Compound; Symmetry; System; Method; Remark; Result
Ca₃Cd₂Al; P4/mmm; -; PBEsol; -; "electronic DOS in a window of about ±0.4 eV centered on the Fermi energy 0.579 states/eV per atom; ω_max(Γ) of the simulation cell 216.4 cm^-1"
V₂NbCN₂; Imm2; -; r²SCAN; -; electronic DOS in a window of about ±0.4 eV centered on the Fermi energy 0.279 states/eV per atom
Mo₅S₂Se₆Te₂; P3m1; fixed Hf₅S₂Se₆Te₂ cell; r²SCAN+rVV10; -; "electronic DOS in a window of about ±0.4 eV centered on the Fermi energy 0.575 states/eV per atom; degree of spin polarisation around EF 90.16 %; maximum spin magnetic moment on a single atom 1.951 Bohr magnetons"
Sn₂MoSiO₆; R3; -; r²SCAN+rVV10; -; "electronic DOS in a window of about ±0.4 eV centered on the Fermi energy 0.283 states/eV per atom; degree of spin polarisation around EF 99.99 %; maximum spin magnetic moment on a single atom 1.266 Bohr magnetons"
ScIn₂Te₂S₂; Cm; -; TM; -; electronic DOS in a window of about ±0.4 eV centered on the Fermi energy 0.330 states/eV per atom
HfNb₅C₃N₃; P3m1; -; LDA; -; electronic DOS in a window of about ±0.4 eV centered on the Fermi energy 0.342 states/eV per atom
La₃Y₃Bi₃Te₂Se; Cm; P = 4 GPa; vdW-DF-cx; -; electronic DOS in a window of about ±0.4 eV centered on the Fermi energy 0.438 states/eV per atom
Sc₂ZrTiAg₈; I4/mmm; -; r²SCAN; -; "electronic DOS in a window of about ±0.4 eV centered on the Fermi energy 0.378 states/eV per atom; degree of spin polarisation around EF 9.67 %; maximum spin magnetic moment on a single atom 1.102 Bohr magnetons"
Zr₂ZnAgIn₂; P6̄m2; -; SG4; -; electronic DOS in a window of about ±0.4 eV centered on the Fermi energy 0.555 states/eV per atom
Zr₃GaN; Cmcm; -; LDA; -; electronic DOS in a window of about ±0.4 eV centered on the Fermi energy 0.625 states/eV per atom
Pb3SiCl2; C2/m; -; PBEsol; doubtful: it relaxed to a cell whose proportions differ from the given one's by over 8%; "electronic DOS in a window of about ±0.4 eV centered on the Fermi energy 0.220 states/eV per atom; ω_max(Γ) of the simulation cell 301.6 cm^-1"
Pb₇Ge₄Si; P3m1; fixed Sn₇Ge₄Si cell; OFR2; -; electronic DOS in a window of about ±0.4 eV centered on the Fermi energy 0.232 states/eV per atom
Co₄ZrTaSi₄; Cmmm; -; PBEsol; -; "electronic DOS in a window of about ±0.4 eV centered on the Fermi energy 0.550 states/eV per atom; shear modulus (VRH average) 119.3 GPa; E_Hill 302.4 GPa; ω_max(Γ) of the simulation cell 552.0 cm^-1; mixing energy relative to Co₂ZrSi₂ and Co₂TaSi₂ in the I4/mmm structure 0.950 meV per atom; Poisson's ratio (Voigt–Reuss–Hill average) 0.267"
NiPtCu2; C2/m; -; HSE06; -; "electronic DOS in a window of about ±0.4 eV centered on the Fermi energy 0.246 states/eV per atom; degree of spin polarisation around EF 3.80 %; maximum spin magnetic moment on a single atom 1.205 Bohr magnetons"
WTiSiGe₃; C2; -; r²SCAN+SOC; -; electronic DOS in a window of about ±0.4 eV centered on the Fermi energy 0.359 states/eV per atom
TaNb5Mo4Rh2; I4/mmm; -; r²SCAN+SOC; -; "electronic DOS in a window of about ±0.4 eV centered on the Fermi energy 0.662 states/eV per atom; mixing energy relative to Ta₃Mo₂Rh and Nb₃Mo₂Rh in the P4/mmm structure 1.628 meV per atom"
Pd₂CuSn; Fmmm; -; LAK; -; electronic DOS in a window of about ±0.4 eV centered on the Fermi energy 0.369 states/eV per atom
VPd₃; Fmmm; -; optB86b-vdW; -; "electronic DOS in a window of about ±0.4 eV centered on the Fermi energy 0.935 states/eV per atom; degree of spin polarisation around EF 22.45 %; maximum spin magnetic moment on a single atom 0.508 Bohr magnetons"
TiMo₃; Immm; -; HSE06; -; electronic DOS in a window of about ±0.4 eV centered on the Fermi energy 0.663 states/eV per atom
CrAgSe4; P2/m; -; r²SCAN; -; "electronic DOS in a window of about ±0.4 eV centered on the Fermi energy 0.249 states/eV per atom; ω_max(Γ) of the simulation cell 274.9 cm^-1; maximum spin magnetic moment on a single atom 2.933 Bohr magnetons"
WRu; P1̄; -; PBEsol; doubtful: it relaxed to a cell whose proportions differ from the given one's by over 8%; "electronic DOS in a window of about ±0.4 eV centered on the Fermi energy 0.783 states/eV per atom; direction-averaged ωp 5.460 eV; ρ0λ averaged over transport directions 9.261 10⁻¹⁶ Ω m²"
ZnCuIr₄Sn₄; C2/m; -; r²SCAN; -; "electronic DOS in a window of about ±0.4 eV centered on the Fermi energy 0.424 states/eV per atom; ω_max(Γ) of the simulation cell 210.2 cm^-1; mixing energy relative to ZnIr₂Sn₂ and CuIr₂Sn₂ in the P3̄m1 structure -1.846 meV per atom"
ScAu₄Sn; F4̄3m; -; LDA (VWN); -; electronic DOS in a window of about ±0.4 eV centered on the Fermi energy 0.577 states/eV per atom
Zr2MoWGe4Si4; C222; -; vdW-DF; -; electronic DOS in a window of about ±0.4 eV centered on the Fermi energy 0.250 states/eV per atom